- rhombohedral HfNbCN [R3m]: DFT-HSE06 ΔE_f -1.20 eV per atom